MgVGe (space group P4/nmm, no. 129) by BLYP -> enthalpy of formation -0.23 eV/atom
MgSbSe2Br (space group C2/m) by r2SCAN -> enthalpy of formation -0.99 eV/atom